Within HSE06 (partly with r²SCAN force constants) + T-matrix and Boltzmann transport, lead at the indium position (PbIn) in bixbyite indium sesquioxide (space group Ia-3) (C2-symmetric In site, charge +1, no free-carrier scattering, 1e20 defects/cm³) (remark: the same calculation in r2SCAN missed its lab check on dopants that give free carriers; the defect's scattering is probably a little low) is found to have a thermal conductivity (lattice part, 200 K) of 19.4 W/m·K, a thermal conductivity (lattice part, 400 K) of 8.77 W/m·K and a thermal conductivity (lattice part, 600 K) of 5.97 W/m·K.